Relaxed structures from a DFT study of Re on C's site in C (Fd-3m)

They can include metastable forms and reference structures, such as a clean host or a free molecule. Learned potentials proposed many of the starting structures, and made any amorphous part.

A periodic cell (C215Re, charge -1), relaxed in HSE06:
216
Lattice="0 0 10.6793 0 -10.6793 0 10.6793 0 0" pbc="T T T"
C 4.175 -6.845 0.275
C 2.055 -4.725 0.275
C 0.44 -10.238 0.444
C 4.007 -10.238 0.443
C 7.574 -10.244 0.445
C 2.227 -8.465 0.447
C 5.825 -8.495 0.444
C 9.341 -8.46 0.444
C 0.435 -6.673 0.447
C 7.568 -6.677 0.442
C 5.795 -4.897 0.447
C 9.341 -4.892 0.443
C 0.405 -3.075 0.444
C 4.003 -3.105 0.447
C 7.568 -3.11 0.444
C 2.223 -1.331 0.443
C 5.79 -1.331 0.444
C 9.335 -1.326 0.445
C 6.695 -9.365 1.331
C 10.214 -9.365 1.338
C 3.115 -9.349 1.335
C 4.947 -7.617 1.311
C 8.455 -7.567 1.335
Re 3.115 -5.785 1.335
C 6.679 -5.785 1.335
C 10.23 -5.785 1.335
C 1.283 -3.953 1.311
C 8.455 -4.002 1.335
C 3.115 -2.221 1.335
C 6.695 -2.204 1.338
C 10.214 -2.204 1.331
C 1.332 -0.445 1.335
C 4.897 -0.445 1.335
C 8.455 -0.445 1.335
C 1.283 -7.617 1.358
C 4.947 -3.953 1.358
C 2.223 -10.238 2.227
C 5.79 -10.238 2.225
C 9.335 -10.244 2.225
C 0.405 -8.495 2.226
C 4.003 -8.465 2.223
C 7.568 -8.46 2.225
C 5.795 -6.673 2.223
C 9.341 -6.677 2.227
C 0.435 -4.897 2.223
C 7.568 -4.892 2.227
C 2.227 -3.105 2.223
C 5.825 -3.075 2.226
C 9.341 -3.11 2.225
C 0.44 -1.331 2.225
C 4.007 -1.331 2.227
C 7.574 -1.326 2.225
C 2.055 -6.845 2.395
C 4.175 -4.725 2.395
C 1.326 -9.361 3.124
C 4.895 -9.348 3.115
C 8.452 -9.348 3.117
C 6.678 -7.565 3.115
C 10.218 -7.574 3.124
C 8.455 -5.785 3.117
C 6.691 -3.996 3.124
C 10.231 -4.005 3.115
C 1.335 -2.222 3.115
C 4.904 -2.208 3.124
C 8.457 -2.221 3.117
C 3.115 -0.445 3.117
C 6.678 -0.443 3.117
C 10.231 -0.447 3.117
C 3.091 -7.617 3.167
C 1.283 -5.808 3.167
C 4.947 -5.761 3.167
C 3.139 -3.953 3.167
C 0.44 -10.242 4.01
C 4.005 -10.238 4.01
C 7.564 -10.234 4.006
C 2.224 -8.495 4.045
C 5.784 -8.454 4.004
C 9.337 -8.46 4.01
C 0.405 -6.676 4.045
C 4.003 -6.673 4.015
C 7.568 -6.675 4.01
C 2.227 -4.897 4.015
C 5.825 -4.894 4.045
C 9.341 -4.894 4.01
C 0.446 -3.116 4.004
C 4.006 -3.075 4.045
C 7.572 -3.11 4.01
C 2.224 -1.331 4.01
C 5.79 -1.328 4.01
C 9.345 -1.336 4.006
C 3.111 -9.365 4.915
C 6.674 -9.344 4.894
C 10.232 -9.347 4.897
C 1.326 -7.574 4.911
C 4.895 -7.565 4.898
C 8.452 -7.567 4.898
C 3.115 -5.785 4.899
C 6.695 -5.781 4.915
C 10.214 -5.788 4.915
C 1.335 -4.005 4.898
C 4.904 -3.996 4.911
C 8.457 -4.002 4.898
C 3.118 -2.204 4.915
C 6.678 -2.222 4.897
C 10.235 -2.225 4.894
C 1.332 -0.447 4.898
C 4.897 -0.443 4.898
C 8.455 -0.445 4.896
C 2.225 -10.244 5.794
C 5.786 -10.234 5.784
C 9.343 -10.236 5.786
C 0.44 -8.46 5.792
C 4.005 -8.46 5.788
C 7.564 -8.456 5.784
C 2.223 -6.677 5.788
C 5.79 -6.675 5.788
C 9.335 -6.675 5.794
C 0.44 -4.894 5.788
C 4.007 -4.892 5.788
C 7.574 -4.895 5.794
C 2.224 -3.11 5.788
C 5.79 -3.11 5.792
C 9.345 -3.114 5.784
C 0.444 -1.336 5.784
C 4.005 -1.326 5.794
C 7.566 -1.334 5.786
C 1.332 -9.348 6.677
C 4.897 -9.348 6.672
C 8.455 -9.346 6.674
C 3.115 -7.567 6.674
C 6.678 -7.567 6.672
C 10.231 -7.567 6.677
C 1.332 -5.785 6.674
C 4.897 -5.785 6.674
C 8.455 -5.785 6.674
C 3.115 -4.002 6.674
C 6.678 -4.002 6.677
C 10.231 -4.002 6.672
C 1.332 -2.221 6.672
C 4.897 -2.221 6.677
C 8.455 -2.224 6.674
C 3.115 -0.445 6.674
C 6.676 -0.445 6.674
C 10.233 -0.445 6.674
C 0.444 -10.234 7.565
C 4.005 -10.244 7.555
C 7.566 -10.236 7.563
C 2.224 -8.46 7.561
C 5.79 -8.46 7.557
C 9.345 -8.456 7.565
C 0.44 -6.675 7.561
C 4.007 -6.677 7.561
C 7.574 -6.675 7.555
C 2.223 -4.892 7.561
C 5.79 -4.894 7.561
C 9.335 -4.895 7.555
C 0.44 -3.11 7.557
C 4.005 -3.11 7.561
C 7.564 -3.114 7.565
C 2.225 -1.326 7.555
C 5.786 -1.336 7.565
C 9.343 -1.334 7.563
C 3.119 -9.365 8.434
C 4.904 -7.574 8.438
C 6.695 -5.788 8.434
C 10.214 -5.781 8.434
C 1.326 -3.996 8.438
C 3.111 -2.204 8.434
C 6.678 -9.347 8.451
C 10.235 -9.344 8.455
C 1.335 -7.565 8.451
C 8.457 -7.567 8.451
C 3.115 -5.785 8.45
C 4.895 -4.005 8.451
C 8.452 -4.002 8.451
C 6.674 -2.225 8.455
C 10.232 -2.222 8.452
C 1.332 -0.443 8.451
C 4.897 -0.447 8.451
C 8.455 -0.445 8.453
C 2.224 -10.238 9.339
C 5.79 -10.242 9.339
C 9.345 -10.234 9.343
C 0.446 -8.454 9.345
C 4.006 -8.495 9.304
C 7.572 -8.46 9.339
C 2.227 -6.673 9.334
C 5.825 -6.676 9.304
C 9.341 -6.675 9.339
C 0.405 -4.894 9.304
C 4.003 -4.897 9.334
C 7.568 -4.894 9.339
C 2.224 -3.075 9.304
C 5.784 -3.116 9.345
C 9.337 -3.11 9.339
C 0.44 -1.328 9.339
C 4.005 -1.331 9.339
C 7.564 -1.336 9.343
C 4.904 -9.361 10.225
C 1.335 -9.348 10.234
C 8.457 -9.348 10.232
C 3.139 -7.617 10.182
C 6.691 -7.574 10.225
C 10.231 -7.565 10.234
C 1.283 -5.761 10.182
C 4.947 -5.808 10.182
C 8.455 -5.785 10.232
C 3.091 -3.953 10.182
C 6.678 -4.005 10.234
C 10.218 -3.996 10.225
C 1.326 -2.208 10.225
C 4.895 -2.222 10.234
C 8.452 -2.221 10.232
C 3.115 -0.445 10.232
C 6.678 -0.447 10.232
C 10.231 -0.443 10.232

A periodic cell (C215Re, net moment 1 μB), relaxed in HSE06:
216
Lattice="0 0 10.6793 0 -10.6793 0 10.6793 0 0" pbc="T T T"
C 4.175 -6.853 0.275
C 2.055 -4.716 0.275
C 0.439 -10.239 0.444
C 4.008 -10.241 0.442
C 7.574 -10.244 0.444
C 2.225 -8.474 0.445
C 5.825 -8.498 0.442
C 9.34 -8.46 0.444
C 0.433 -6.676 0.449
C 7.569 -6.677 0.442
C 5.796 -4.893 0.449
C 9.34 -4.892 0.442
C 0.405 -3.072 0.442
C 4.005 -3.095 0.445
C 7.569 -3.11 0.445
C 2.222 -1.328 0.442
C 5.791 -1.33 0.444
C 9.335 -1.326 0.444
C 3.115 -9.356 1.335
C 6.695 -9.365 1.332
C 10.214 -9.365 1.338
C 4.948 -7.624 1.314
C 8.455 -7.567 1.335
Re 3.115 -5.785 1.335
C 6.681 -5.785 1.335
C 10.229 -5.785 1.335
C 8.455 -4.002 1.335
C 1.282 -3.946 1.314
C 3.115 -2.213 1.335
C 6.695 -2.204 1.338
C 10.214 -2.204 1.332
C 1.331 -0.445 1.335
C 4.899 -0.445 1.335
C 8.455 -0.445 1.335
C 1.282 -7.624 1.355
C 4.948 -3.946 1.356
C 2.222 -10.241 2.228
C 5.791 -10.239 2.226
C 9.335 -10.244 2.226
C 0.405 -8.497 2.228
C 4.005 -8.474 2.225
C 7.569 -8.46 2.225
C 5.797 -6.676 2.221
C 9.34 -6.677 2.227
C 0.433 -4.893 2.221
C 7.569 -4.892 2.227
C 2.225 -3.095 2.225
C 5.825 -3.072 2.228
C 9.34 -3.11 2.225
C 0.439 -1.33 2.226
C 4.008 -1.328 2.228
C 7.574 -1.326 2.226
C 2.055 -6.853 2.395
C 4.175 -4.716 2.395
C 1.325 -9.364 3.124
C 4.897 -9.351 3.117
C 8.453 -9.348 3.118
C 6.679 -7.566 3.115
C 10.219 -7.574 3.123
C 8.455 -5.785 3.117
C 6.69 -3.996 3.123
C 10.231 -4.003 3.115
C 1.333 -2.218 3.117
C 4.904 -2.206 3.124
C 8.457 -2.221 3.118
C 3.115 -0.445 3.119
C 6.679 -0.443 3.118
C 10.23 -0.447 3.118
C 3.094 -7.624 3.168
C 1.29 -5.8 3.159
C 4.94 -5.769 3.159
C 3.135 -3.946 3.168
C 0.439 -10.243 4.011
C 4.006 -10.239 4.011
C 7.565 -10.234 4.007
C 2.222 -8.497 4.044
C 5.784 -8.455 4.004
C 9.337 -8.459 4.01
C 0.41 -6.677 4.039
C 4.001 -6.676 4.016
C 7.568 -6.675 4.009
C 2.229 -4.893 4.016
C 5.819 -4.892 4.039
C 9.341 -4.894 4.009
C 0.445 -3.115 4.004
C 4.008 -3.072 4.044
C 7.572 -3.11 4.01
C 2.224 -1.33 4.011
C 5.791 -1.327 4.011
C 9.344 -1.336 4.007
C 3.112 -9.365 4.915
C 6.675 -9.344 4.895
C 10.231 -9.347 4.898
C 1.327 -7.574 4.91
C 4.895 -7.566 4.898
C 8.452 -7.567 4.898
C 3.115 -5.785 4.9
C 6.692 -5.782 4.912
C 10.217 -5.787 4.912
C 1.334 -4.003 4.898
C 4.903 -3.996 4.91
C 8.457 -4.002 4.898
C 3.118 -2.204 4.915
C 6.678 -2.222 4.898
C 10.234 -2.225 4.895
C 1.332 -0.447 4.899
C 4.898 -0.443 4.899
C 8.455 -0.445 4.896
C 2.224 -10.243 5.794
C 5.787 -10.234 5.785
C 9.343 -10.236 5.786
C 0.44 -8.459 5.792
C 4.005 -8.46 5.789
C 7.564 -8.456 5.784
C 2.222 -6.677 5.789
C 5.789 -6.675 5.788
C 9.337 -6.675 5.792
C 0.441 -4.894 5.788
C 4.007 -4.892 5.789
C 7.572 -4.894 5.792
C 2.225 -3.11 5.789
C 5.79 -3.11 5.792
C 9.345 -3.114 5.784
C 0.443 -1.336 5.785
C 4.006 -1.326 5.794
C 7.566 -1.334 5.786
C 1.332 -9.348 6.677
C 4.898 -9.348 6.673
C 8.455 -9.346 6.675
C 3.115 -7.567 6.675
C 6.678 -7.567 6.672
C 10.231 -7.567 6.677
C 1.332 -5.785 6.675
C 4.897 -5.785 6.675
C 8.455 -5.785 6.675
C 3.115 -4.002 6.675
C 6.678 -4.002 6.677
C 10.231 -4.002 6.672
C 1.332 -2.221 6.673
C 4.898 -2.221 6.677
C 8.455 -2.224 6.675
C 3.115 -0.445 6.675
C 6.676 -0.445 6.675
C 10.233 -0.445 6.675
C 0.443 -10.234 7.564
C 4.006 -10.243 7.555
C 7.566 -10.236 7.563
C 2.225 -8.46 7.56
C 5.79 -8.459 7.557
C 9.345 -8.456 7.565
C 0.441 -6.675 7.561
C 4.007 -6.677 7.56
C 7.572 -6.675 7.557
C 2.222 -4.892 7.56
C 5.789 -4.894 7.561
C 9.337 -4.894 7.557
C 0.44 -3.11 7.558
C 4.005 -3.11 7.56
C 7.564 -3.114 7.565
C 2.224 -1.326 7.555
C 5.787 -1.336 7.564
C 9.343 -1.334 7.563
C 3.118 -9.365 8.434
C 4.903 -7.574 8.439
C 3.115 -5.785 8.449
C 6.692 -5.787 8.437
C 10.217 -5.782 8.437
C 1.327 -3.996 8.439
C 3.112 -2.204 8.434
C 1.332 -0.443 8.45
C 4.898 -0.447 8.45
C 6.678 -9.347 8.451
C 10.234 -9.344 8.454
C 1.334 -7.566 8.451
C 8.457 -7.567 8.451
C 4.895 -4.003 8.451
C 8.452 -4.002 8.451
C 6.675 -2.225 8.454
C 10.231 -2.222 8.451
C 8.455 -0.445 8.453
C 2.224 -10.239 9.338
C 5.791 -10.243 9.338
C 9.344 -10.234 9.342
C 0.445 -8.455 9.345
C 4.008 -8.497 9.305
C 7.572 -8.459 9.339
C 2.229 -6.676 9.333
C 5.819 -6.677 9.31
C 9.341 -6.675 9.34
C 0.41 -4.892 9.31
C 4.001 -4.893 9.333
C 7.568 -4.894 9.34
C 2.222 -3.072 9.305
C 5.784 -3.115 9.345
C 9.337 -3.11 9.339
C 0.439 -1.327 9.338
C 4.006 -1.33 9.338
C 7.565 -1.336 9.342
C 1.333 -9.351 10.232
C 4.904 -9.364 10.225
C 8.457 -9.348 10.231
C 3.135 -7.624 10.181
C 6.69 -7.574 10.227
C 10.231 -7.566 10.234
C 1.29 -5.769 10.19
C 4.94 -5.8 10.19
C 8.455 -5.785 10.232
C 6.679 -4.003 10.234
C 10.219 -3.996 10.227
C 3.094 -3.946 10.181
C 1.325 -2.206 10.225
C 4.897 -2.218 10.232
C 8.453 -2.221 10.231
C 3.115 -0.445 10.23
C 6.679 -0.447 10.231
C 10.23 -0.443 10.231

A periodic cell (C215Re, charge +1, net moment 2 μB), relaxed in HSE06:
216
Lattice="0 0 10.6793 0 -10.6793 0 10.6793 0 0" pbc="T T T"
C 4.18 -6.85 0.269
C 2.049 -4.719 0.269
C 0.439 -10.239 0.444
C 4.008 -10.24 0.442
C 7.573 -10.243 0.444
C 2.225 -8.473 0.445
C 5.823 -8.493 0.44
C 9.34 -8.46 0.444
C 0.426 -6.675 0.445
C 7.571 -6.678 0.442
C 5.803 -4.894 0.445
C 9.338 -4.892 0.442
C 0.407 -3.076 0.44
C 4.005 -3.096 0.445
C 7.569 -3.109 0.444
C 2.222 -1.329 0.442
C 5.79 -1.33 0.444
C 9.336 -1.327 0.444
C 3.115 -9.355 1.335
C 6.693 -9.363 1.333
C 10.216 -9.363 1.336
C 1.282 -7.617 1.348
C 4.947 -7.617 1.322
C 8.454 -7.568 1.335
Re 3.115 -5.785 1.335
C 6.685 -5.785 1.335
C 10.224 -5.785 1.335
C 1.282 -3.952 1.322
C 4.947 -3.952 1.348
C 8.454 -4.001 1.335
C 3.115 -2.214 1.335
C 6.693 -2.206 1.336
C 10.216 -2.206 1.333
C 1.331 -0.445 1.335
C 4.898 -0.445 1.335
C 8.454 -0.445 1.335
C 2.222 -10.24 2.228
C 5.79 -10.239 2.226
C 9.336 -10.243 2.226
C 0.407 -8.493 2.23
C 4.005 -8.473 2.225
C 7.569 -8.46 2.226
C 5.803 -6.675 2.225
C 9.338 -6.678 2.228
C 0.426 -4.894 2.225
C 7.571 -4.892 2.228
C 2.225 -3.096 2.225
C 5.823 -3.076 2.23
C 9.34 -3.109 2.226
C 0.439 -1.33 2.226
C 4.008 -1.329 2.228
C 7.573 -1.327 2.226
C 2.049 -6.85 2.4
C 4.18 -4.719 2.4
C 1.326 -9.362 3.124
C 4.898 -9.351 3.118
C 8.453 -9.349 3.118
C 6.681 -7.568 3.118
C 10.217 -7.573 3.124
C 8.454 -5.785 3.118
C 6.692 -3.996 3.124
C 10.228 -4.002 3.118
C 1.332 -2.218 3.118
C 4.903 -2.208 3.124
C 8.456 -2.221 3.118
C 3.115 -0.445 3.118
C 6.679 -0.443 3.118
C 10.23 -0.447 3.118
C 3.102 -7.617 3.167
C 1.282 -5.797 3.167
C 4.947 -5.772 3.167
C 3.128 -3.952 3.167
C 0.439 -10.242 4.01
C 4.006 -10.239 4.01
C 7.565 -10.234 4.007
C 2.22 -8.493 4.043
C 5.786 -8.455 4.006
C 9.337 -8.46 4.01
C 0.407 -6.68 4.043
C 4.005 -6.675 4.024
C 7.569 -6.675 4.01
C 2.225 -4.894 4.024
C 5.823 -4.889 4.043
C 9.34 -4.894 4.01
C 0.444 -3.114 4.006
C 4.01 -3.076 4.043
C 7.572 -3.109 4.01
C 2.224 -1.33 4.01
C 5.79 -1.327 4.01
C 9.344 -1.335 4.007
C 3.113 -9.363 4.913
C 6.676 -9.345 4.896
C 10.231 -9.348 4.898
C 1.326 -7.573 4.912
C 4.898 -7.568 4.901
C 8.453 -7.568 4.899
C 3.115 -5.785 4.906
C 6.693 -5.783 4.913
C 10.216 -5.786 4.913
C 1.332 -4.002 4.901
C 4.903 -3.996 4.912
C 8.456 -4.002 4.899
C 3.116 -2.206 4.913
C 6.678 -2.221 4.898
C 10.233 -2.224 4.896
C 1.332 -0.447 4.899
C 4.898 -0.443 4.899
C 8.454 -0.445 4.896
C 2.224 -10.243 5.793
C 5.787 -10.234 5.785
C 9.343 -10.236 5.786
C 0.439 -8.46 5.792
C 4.006 -8.46 5.789
C 7.565 -8.457 5.785
C 2.222 -6.678 5.791
C 5.79 -6.675 5.789
C 9.336 -6.676 5.793
C 0.439 -4.894 5.789
C 4.008 -4.892 5.791
C 7.573 -4.894 5.793
C 2.224 -3.109 5.789
C 5.79 -3.109 5.792
C 9.344 -3.113 5.785
C 0.443 -1.335 5.785
C 4.006 -1.327 5.793
C 7.566 -1.333 5.786
C 1.332 -9.349 6.676
C 4.898 -9.349 6.673
C 8.454 -9.346 6.675
C 3.115 -7.568 6.675
C 6.679 -7.568 6.673
C 10.23 -7.568 6.676
C 1.331 -5.785 6.675
C 4.898 -5.785 6.675
C 8.454 -5.785 6.675
C 3.115 -4.001 6.675
C 6.679 -4.002 6.676
C 10.23 -4.002 6.673
C 1.332 -2.221 6.673
C 4.898 -2.221 6.676
C 8.454 -2.223 6.675
C 3.115 -0.445 6.675
C 6.676 -0.445 6.675
C 10.233 -0.445 6.675
C 0.443 -10.234 7.564
C 4.006 -10.243 7.556
C 7.566 -10.236 7.563
C 2.224 -8.46 7.56
C 5.79 -8.46 7.557
C 9.344 -8.457 7.564
C 0.439 -6.675 7.56
C 4.008 -6.678 7.558
C 7.573 -6.676 7.556
C 2.222 -4.892 7.558
C 5.79 -4.894 7.56
C 9.336 -4.894 7.556
C 0.439 -3.109 7.557
C 4.006 -3.109 7.56
C 7.565 -3.113 7.564
C 2.224 -1.327 7.556
C 5.787 -1.335 7.564
C 9.343 -1.333 7.563
C 3.116 -9.363 8.436
C 1.332 -7.568 8.448
C 4.903 -7.573 8.437
C 3.115 -5.785 8.444
C 6.693 -5.786 8.436
C 10.216 -5.783 8.436
C 1.326 -3.996 8.437
C 4.898 -4.002 8.448
C 3.113 -2.206 8.436
C 6.678 -9.348 8.451
C 10.233 -9.345 8.454
C 8.456 -7.568 8.45
C 8.453 -4.002 8.45
C 6.676 -2.224 8.454
C 10.231 -2.221 8.451
C 1.332 -0.443 8.45
C 4.898 -0.447 8.45
C 8.454 -0.445 8.453
C 2.224 -10.239 9.339
C 5.79 -10.242 9.339
C 9.344 -10.234 9.342
C 0.444 -8.455 9.343
C 4.01 -8.493 9.306
C 7.572 -8.46 9.339
C 2.225 -6.675 9.326
C 5.823 -6.68 9.306
C 9.34 -6.675 9.339
C 0.407 -4.889 9.306
C 4.005 -4.894 9.326
C 7.569 -4.894 9.339
C 2.22 -3.076 9.306
C 5.786 -3.114 9.343
C 9.337 -3.109 9.339
C 0.439 -1.327 9.339
C 4.006 -1.33 9.339
C 7.565 -1.335 9.342
C 1.332 -9.351 10.231
C 4.903 -9.362 10.226
C 8.456 -9.349 10.231
C 3.128 -7.617 10.182
C 6.692 -7.573 10.226
C 10.228 -7.568 10.231
C 1.282 -5.772 10.182
C 4.947 -5.797 10.182
C 8.454 -5.785 10.231
C 3.102 -3.952 10.182
C 6.681 -4.002 10.231
C 10.217 -3.996 10.226
C 1.326 -2.208 10.226
C 4.898 -2.218 10.231
C 8.453 -2.221 10.231
C 3.115 -0.445 10.231
C 6.679 -0.447 10.231
C 10.23 -0.443 10.231

A periodic cell (C215Re, net moment 1 μB), relaxed in HSE06:
216
Lattice="0 0 10.6793 0 -10.6793 0 10.6793 0 0" pbc="T T T"
C 4.184 -6.845 0.274
C 2.047 -4.725 0.274
C 0.44 -10.239 0.443
C 4.008 -10.239 0.441
C 7.574 -10.244 0.443
C 2.224 -8.466 0.448
C 5.828 -8.494 0.441
C 9.34 -8.461 0.443
C 0.426 -6.675 0.444
C 7.572 -6.678 0.441
C 5.805 -4.895 0.444
C 9.338 -4.892 0.441
C 0.402 -3.075 0.441
C 4.007 -3.103 0.448
C 7.57 -3.109 0.443
C 2.223 -1.331 0.441
C 5.79 -1.331 0.443
C 9.336 -1.326 0.443
C 3.115 -9.35 1.334
C 6.696 -9.365 1.331
C 10.214 -9.365 1.337
C 4.954 -7.618 1.313
C 8.455 -7.569 1.334
Re 3.115 -5.785 1.334
C 6.687 -5.785 1.334
C 10.223 -5.785 1.334
C 1.276 -3.952 1.313
C 8.455 -4.001 1.334
C 3.115 -2.219 1.334
C 6.696 -2.204 1.337
C 10.214 -2.204 1.331
C 1.333 -0.445 1.334
C 4.898 -0.445 1.334
C 8.455 -0.445 1.334
C 1.276 -7.618 1.354
C 4.954 -3.952 1.354
C 2.223 -10.239 2.226
C 5.79 -10.239 2.224
C 9.336 -10.244 2.224
C 0.402 -8.494 2.227
C 4.007 -8.466 2.22
C 7.57 -8.461 2.225
C 5.805 -6.675 2.224
C 9.338 -6.678 2.227
C 0.426 -4.895 2.224
C 7.572 -4.892 2.227
C 2.224 -3.103 2.22
C 5.828 -3.075 2.227
C 9.34 -3.109 2.225
C 0.44 -1.331 2.224
C 4.008 -1.331 2.226
C 7.574 -1.326 2.224
C 2.047 -6.845 2.394
C 4.184 -4.725 2.394
C 1.326 -9.36 3.121
C 4.897 -9.348 3.114
C 8.453 -9.349 3.117
C 6.682 -7.567 3.116
C 10.215 -7.574 3.123
C 8.455 -5.785 3.118
C 6.694 -3.995 3.123
C 10.228 -4.003 3.116
C 1.333 -2.221 3.114
C 4.904 -2.209 3.121
C 8.457 -2.22 3.117
C 3.115 -0.445 3.116
C 6.679 -0.443 3.116
C 10.231 -0.447 3.116
C 3.099 -7.61 3.158
C 1.276 -5.805 3.167
C 4.954 -5.764 3.167
C 3.131 -3.96 3.158
C 0.441 -10.242 4.009
C 4.006 -10.238 4.008
C 7.564 -10.235 4.006
C 2.223 -8.489 4.038
C 5.785 -8.454 4.003
C 9.337 -8.461 4.01
C 0.402 -6.678 4.043
C 4.006 -6.671 4.015
C 7.57 -6.676 4.01
C 2.224 -4.899 4.015
C 5.828 -4.892 4.043
C 9.34 -4.894 4.01
C 0.445 -3.115 4.003
C 4.008 -3.08 4.038
C 7.573 -3.109 4.01
C 2.225 -1.332 4.008
C 5.79 -1.328 4.009
C 9.345 -1.335 4.006
C 3.113 -9.362 4.911
C 6.675 -9.345 4.894
C 10.232 -9.348 4.897
C 1.326 -7.572 4.909
C 4.897 -7.565 4.897
C 8.453 -7.568 4.898
C 3.115 -5.785 4.899
C 6.696 -5.782 4.914
C 10.214 -5.788 4.914
C 1.334 -4.004 4.897
C 4.904 -3.997 4.909
C 8.457 -4.002 4.898
C 3.118 -2.208 4.911
C 6.678 -2.222 4.897
C 10.235 -2.225 4.894
C 1.333 -0.447 4.897
C 4.898 -0.443 4.897
C 8.455 -0.445 4.895
C 2.225 -10.242 5.791
C 5.786 -10.234 5.783
C 9.344 -10.236 5.785
C 0.441 -8.46 5.79
C 4.006 -8.459 5.787
C 7.564 -8.457 5.784
C 2.223 -6.677 5.788
C 5.79 -6.675 5.788
C 9.336 -6.676 5.793
C 0.44 -4.894 5.788
C 4.008 -4.892 5.788
C 7.574 -4.894 5.793
C 2.225 -3.111 5.787
C 5.79 -3.11 5.79
C 9.345 -3.113 5.784
C 0.444 -1.335 5.783
C 4.006 -1.327 5.791
C 7.566 -1.334 5.785
C 1.333 -9.348 6.676
C 4.898 -9.348 6.671
C 8.455 -9.346 6.673
C 3.115 -7.567 6.673
C 6.679 -7.568 6.671
C 10.231 -7.568 6.675
C 1.333 -5.785 6.673
C 4.898 -5.785 6.673
C 8.455 -5.785 6.673
C 3.115 -4.002 6.673
C 6.679 -4.002 6.675
C 10.231 -4.002 6.671
C 1.333 -2.222 6.671
C 4.898 -2.222 6.676
C 8.455 -2.224 6.673
C 3.115 -0.445 6.673
C 6.676 -0.445 6.673
C 10.234 -0.445 6.673
C 0.444 -10.234 7.564
C 4.006 -10.242 7.556
C 7.566 -10.236 7.562
C 2.225 -8.459 7.56
C 5.79 -8.46 7.556
C 9.345 -8.457 7.563
C 0.44 -6.675 7.559
C 4.008 -6.677 7.559
C 7.574 -6.676 7.554
C 2.223 -4.892 7.559
C 5.79 -4.894 7.559
C 9.336 -4.894 7.554
C 0.441 -3.11 7.556
C 4.006 -3.111 7.56
C 7.564 -3.113 7.563
C 2.225 -1.327 7.556
C 5.786 -1.335 7.564
C 9.344 -1.334 7.562
C 3.118 -9.362 8.436
C 1.334 -7.565 8.449
C 4.904 -7.572 8.438
C 8.457 -7.568 8.449
C 3.115 -5.785 8.448
C 6.696 -5.788 8.433
C 10.214 -5.782 8.433
C 1.326 -3.997 8.438
C 4.897 -4.004 8.449
C 8.453 -4.002 8.449
C 3.113 -2.208 8.436
C 1.333 -0.443 8.45
C 4.898 -0.447 8.45
C 6.678 -9.348 8.45
C 10.235 -9.345 8.453
C 6.675 -2.225 8.453
C 10.232 -2.222 8.45
C 8.455 -0.445 8.452
C 2.225 -10.238 9.339
C 5.79 -10.242 9.338
C 9.345 -10.235 9.341
C 0.445 -8.454 9.344
C 4.008 -8.489 9.309
C 7.573 -8.461 9.337
C 2.224 -6.671 9.332
C 5.828 -6.678 9.303
C 9.34 -6.676 9.337
C 0.402 -4.892 9.303
C 4.006 -4.899 9.332
C 7.57 -4.894 9.337
C 2.223 -3.08 9.309
C 5.785 -3.115 9.344
C 9.336 -3.109 9.337
C 0.441 -1.328 9.338
C 4.006 -1.332 9.339
C 7.564 -1.335 9.341
C 4.904 -9.36 10.225
C 1.333 -9.348 10.233
C 8.457 -9.349 10.23
C 3.131 -7.61 10.188
C 6.694 -7.574 10.224
C 10.228 -7.567 10.231
C 1.276 -5.764 10.18
C 4.954 -5.805 10.18
C 8.455 -5.785 10.229
C 3.099 -3.96 10.188
C 6.682 -4.003 10.231
C 10.215 -3.995 10.224
C 1.326 -2.209 10.225
C 4.897 -2.221 10.233
C 8.453 -2.22 10.23
C 3.115 -0.445 10.231
C 6.679 -0.447 10.23
C 10.231 -0.443 10.23
